MACE-MPA-0 (machine-learned potential) predicts that Zn5Hg2S5Se2 (space group R3m) (+0.8% (0001) biaxial strain) has an energy relative to the unstrained structure of 1.017 meV atom⁻¹ and an average in-plane stress (σ_xx + σ_yy)/2 (tensile > 0) of 0.874 GPa.
PET-MAD-S 1.6 (machine-learned potential) gives orthorhombic zinc germanium nitride (-1% uniaxial strain parallel to [001]) an energy relative to the unstrained structure of 1.256 meV atom⁻¹ and a uniaxial stress (+ tensile, − compressive) of -3.473 GPa.
SG4 predicts that Zn4Hg3Se3Te4 (space group R3m) (+2% biaxial strain in the (0001) plane) has an energy relative to the unstrained structure of 5.305 meV atom⁻¹ and an average in-plane stress (σ_xx + σ_yy)/2 (tensile > 0) of 1.524 GPa.
EAM (force field) gives Al6Ni5 (space group Immm) ((001)-plane biaxial strain: +2%, cell clamped out of plane) an energy relative to the unstrained structure of 10.11 meV atom⁻¹ and an average in-plane stress (σ_xx + σ_yy)/2 (tensile > 0) of 6.200 GPa.
PET-OMAD-S (machine-learned potential) gives akimotoite (magnesium metasilicate) (-3% uniaxial strain parallel to [1-100]) an energy relative to the unstrained structure of 9.382 meV atom⁻¹ and a uniaxial stress (+ tensile, − compressive) of -11.37 GPa.
MACE-MPA-0 (machine-learned potential) gives InPt6Ni (space group P4/mmm) (+2% (100) biaxial strain) an energy relative to the unstrained structure of 6.791 meV atom⁻¹ and an average in-plane stress (σ_xx + σ_yy)/2 (tensile > 0) of 3.301 GPa.
PBEsol gives Sc2MgGeN4 (space group I-42m) (-1% uniaxial strain parallel to [100]) an energy relative to the unstrained structure of 0.340 meV atom⁻¹ and a uniaxial stress (+ tensile, − compressive) of -0.764 GPa.
MACE-MPA-0+D3(BJ) (machine-learned potential) gives In2MgSiN4 (space group I-42m) (+1.6% (001) biaxial strain) an energy relative to the unstrained structure of 3.173 meV atom⁻¹ and an average in-plane stress (σ_xx + σ_yy)/2 (tensile > 0) of 2.394 GPa.